Computed values

Within r²SCAN+rVV10, a parallel bilayer of CdI2-type ZnBr2 on PtSe2 with its upper layer shifted 7/12 of the cell's long diagonal from AbC CaB stacking (bottom-up stacking notation with anions in capitals, lattice-matched by strain, the AbC AbC registry lies at 1/3) (remark: not checked against measurements) is found to have a stacking energy relative to AbC AbC of 3.83 meV per unit cell, an interlayer spacing d (between the facing atomic planes) of 3.297 Å and a ΔV (top vacuum − bottom vacuum) of 152.5 mV.